Computed values

Crystal & Symmetry & System & Method & Result \\
\hline
In$_{5}$Hf$_{2}$ & - & thin (100)-oriented layer, roughly 10 angstroms thick & r²SCAN & WF 3.83 eV \\
SnSSe & P6$_{3}$mc, #186 & free-standing 2D crystal, 4-layer stack & PBE0@PBE & calculated lowest direct band-gap energy E$_{dir}$ 2.030 eV \\
Bi2IBr5 & P1 & - & HSE06+D3(BJ) & bulk modulus B 14 GPa \\
SnIrRuTi & I-4m2, #119 & point defect Ir$_{\mathrm{Ru}}^{0}$, 32 atoms per supercell & r²SCAN & average outward breathing displacement of the defect's nearest neighbours 0.005 angstrom; maximum host-atom displacement 0.050 angstrom \\